RPBE-D3//r2SCAN+rVV10 predicts that the NF₃ adsorption complex on OH-covered amorphous SiO₂, with 4.1 OH groups/nm² (coverage 0.69 per nm², intact) (remark: the same calculation in r2SCAN+rVV10 missed its lab check; one small patch, and a learned potential made the glass; the surface is metastable, as it has a lower form; at best metastable, as a reacted form is lower in r2SCAN+rVV10) has an electronic adsorption energy ΔE_ads, exothermic negative of -0.13 eV. rev-vdW-DF2 gives EtCpH adsorbed on Al/Co-terminated CoAl(110) (EtCpH: 1-ethylcyclopentadiene) (remark: this method missed its lab check) an adsorbate binding energy (negative = attractive) of -2.00 eV and a formation energy w.r.t. CH₄(g) + H₂(g) of 5.10 eV. ωB97M-V//r2SCAN+rVV10 predicts that atomic O adsorbed on fluorinated hexagonal La2O3(0001), with 15.0 F per nm² (coverage 0.83 per nm²) (remark: not checked against measurements; the clean slab may have lower forms; one of several forms of this termination; the surface is metastable, as it has a lower form; a bond of the surface opens) has an electronic adsorption energy ΔE_ads, exothermic negative of -2.82 eV and an adsorption energy relative to ½ O₂ of -0.14 eV. RPBE//rev-vdW-DF2 predicts that SiCl3F adsorbed on Si-terminated PtSi(011) (axes b < a < c) (remark: the same calculation in rev-vdW-DF2 missed its lab check) has an adsorbate binding energy (negative = attractive) of 0.23 eV and a formation energy referenced to gas-phase HF, SiH₄, HCl and H₂ of -2.98 eV. RPBE-D3//r2SCAN+rVV10 predicts that CF₃ on the 2×1 reconstructed Si(100) surface terminated by one H per dimer atom (coverage 0.85 per nm², intact) (remark: not checked against measurements; at best metastable, as a reacted form is lower in r2SCAN+rVV10; a bond of the surface opens) has an electronic adsorption energy ΔE_ads, exothermic negative of -0.74 eV. r2SCAN+rVV10 gives O2 adsorbed on amorphous Al2O3 with 7.2 OH per nm² (coverage 0.90 per nm², intact) (remark: not checked against measurements; one small patch, and a learned potential made the glass; the surface is metastable, as it has a lower form) an electronic adsorption energy ΔE_ads, exothermic negative of -0.22 eV. RPBE gives MeOH adsorbed on bare Ti(0001) (coverage 0.84 per nm², intact) (remark: the same calculation in r2SCAN+rVV10 missed its lab check; the slab's magnetism is unchecked; at best metastable, as a reacted form is lower in r2SCAN+rVV10) an electronic adsorption energy ΔE_ads, exothermic negative of -0.31 eV. vdW-DF2 gives Hf(NEt2)4 adsorbed on W(110), with half a layer of O in threefold hollows (2×1) (coverage 0.59 per nm², intact) (remark: not checked against measurements) an electronic adsorption energy ΔE_ads, exothermic negative of -1.31 eV.